TaNb3W3Mo in R3m, Hf substituting for Ta, 1 in 4; r²SCAN; density of states within about 0.4 eV of the Fermi level 0.757 states/eV per atom
B2 YAl, Sr atom occupying an Y lattice site, 1 in every 16 substituted; SCAN (remark: doubtful); density of states within about 0.4 eV of the Fermi level 0.386 states/eV per atom
Ag1 In1 Zr2 in P4/mmm, Pd atom occupying an Ag lattice site, 1 in every 8 substituted; r²SCAN; density of states within about 0.4 eV of the Fermi level 0.750 states/eV per atom
MnFeIrAl in R3m; HISS; density of states within about 0.4 eV of the Fermi level 0.310 states/eV per atom; spin polarisation near the Fermi level -11.54 %; largest spin moment on one atom 4.151 μB
Co2 Hf3 Ni1 Si3 in P3m1; LDA; density of states within about 0.4 eV of the Fermi level 0.449 states/eV per atom
Hf1 N6 Nb1 Ti4 in Pm, Sn atom occupying a Ti lattice site (site 4 of 4), 1 in every 8 substituted; HSE03; density of states within about 0.4 eV of the Fermi level 0.306 states/eV per atom
Cu3 Sb1 Se4 in I-42m, Re atom occupying a Sb lattice site, 1 in every 4 substituted; HSE12s; density of states within about 0.4 eV of the Fermi level 0.172 states/eV per atom
Mg1 Sc2 Zn1 in P4mm; GGA-PBEsol; density of states within about 0.4 eV of the Fermi level 0.984 states/eV per atom
Fe5 Si3 in P6<sub>3</sub>/mcm, Au atom occupying a Si lattice site, 1 in every 12 substituted; AM05; density of states within about 0.4 eV of the Fermi level 0.883 states/eV per atom; spin polarisation near the Fermi level -50.06 %; net spin moment of the cell 35.26 μB; largest spin moment on one atom 2.548 μB
Mo1 Pd3 in I4/mmm; LDA; density of states within about 0.4 eV of the Fermi level 0.803 states/eV per atom
SnSbAs2 in R3m, Cd substituting for Sb, 1 in 7; r2SCAN+rVV10 (remark: doubtful: the average over energy may be far from the value at the Fermi level itself, and can even change the other way); density of states within about 0.4 eV of the Fermi level 0.360 states/eV per atom
Al5 S8 Zn1 in F-43m, Cl atom occupying a S lattice site (next to 3 Al and 1 Zn), 1 in every 32 substituted; LDA (remark: doubtful); density of states within about 0.4 eV of the Fermi level 0.160 states/eV per atom
Pt2 S2 Se4 Ta1 in P3m1, neutral S antisite on the Se site (site 2 of 4), supercell size: 36 atoms; rVV10; density of states within about 0.4 eV of the Fermi level 0.307 states/eV per atom
Ta4NbV3C8 in Pmm2, neutral Ta vacancy (site 1 of 3), 32-atom cell; GGA-PBEsol; density of states within about 0.4 eV of the Fermi level 0.373 states/eV per atom
La1 Si4 Zr7 in Imma, well-separated dopants; HSE06; density of states within about 0.4 eV of the Fermi level 0.558 states/eV per atom
Al8 Hf1 Ir1 Ti1 in I4/mmm; r²SCAN; density of states within about 0.4 eV of the Fermi level 0.389 states/eV per atom; energy of mixing from Hf2IrAl8 and Ti2IrAl8 in the P4/mmm structure 4.529 meV/atom
Nb1 Pd1 Si1 in Pnma, Li atom occupying a Si lattice site, 25% Li doping; vdW-DF3-opt1; density of states within about 0.4 eV of the Fermi level 0.572 states/eV per atom
Nb1 Rh1 in Pmma; GGA-PBEsol; density of states within about 0.4 eV of the Fermi level 0.873 states/eV per atom
L10 MnPd in P4/mmm; r²SCAN; density of states within about 0.4 eV of the Fermi level 0.325 states/eV per atom; largest spin moment on one atom 4.247 μB [experiment: MnPd (CuAuI type, P4/mmm): ordered moment 4.4 μB (for Mn, 298 K, neutron diffraction)]
Au4 Cu3 In1 in C2/m; r²SCAN; density of states within about 0.4 eV of the Fermi level 0.292 states/eV per atom
C4 Si1 Ta2 Zr1 in P3m1, Hf atom occupying a Zr lattice site, 1 in every 4 substituted; optB88-vdW; density of states within about 0.4 eV of the Fermi level 0.436 states/eV per atom
Mg1 P2 Pd5 Sr1 in P4/mmm; optPBE-vdW; density of states within about 0.4 eV of the Fermi level 0.353 states/eV per atom
Mo3 Rh5 in Amm2, neutral Rh monovacancy (site 3 of 3), supercell size: 32 atoms; r2SCAN+rVV10; density of states within about 0.4 eV of the Fermi level 0.797 states/eV per atom
La3Rh2C2N3 in I4/mmm; HSE06; density of states within about 0.4 eV of the Fermi level 0.194 states/eV per atom
Ir1 Rh1 Y2 in Fm-3m, Pd atom occupying an Ir lattice site, 1 in every 8 substituted; GGA-PBEsol; density of states within about 0.4 eV of the Fermi level 0.422 states/eV per atom
LaPdIn4Ga2 in P4/mmm, neutral O interstitial, 32-atom cell; BEEF-vdW; density of states within about 0.4 eV of the Fermi level 0.331 states/eV per atom
Au1 Mg6 Pt5 in P2/m; GGA-PBEsol; density of states within about 0.4 eV of the Fermi level 0.238 states/eV per atom
Ba1 Ga1 Zn1 in P6<sub>3</sub>/mmc, neutral Ga monovacancy, supercell size: 24 atoms; HSE06; density of states within about 0.4 eV of the Fermi level 0.627 states/eV per atom
Ir1 Nb1 in Pmma; TM; density of states within about 0.4 eV of the Fermi level 0.866 states/eV per atom
Ca1 Ni8 in I4/mmm, neutral N interstitial defect, supercell size: 27 atoms; GGA-PBEsol; density of states within about 0.4 eV of the Fermi level 1.517 states/eV per atom; spin polarisation near the Fermi level -39.20 %; net spin moment of the cell 7.929 μB; largest spin moment on one atom 0.508 μB
S6 Sn3 Te2 Ti1 in P3m1, neutral S monovacancy (site 5 of 6), supercell size: 36 atoms; SOGGA; density of states within about 0.4 eV of the Fermi level 0.299 states/eV per atom
Mo1 Si1 Ta1 in P-62m, Mn atom occupying a Mo lattice site, 1 in every 9 substituted; r²SCAN; density of states within about 0.4 eV of the Fermi level 0.322 states/eV per atom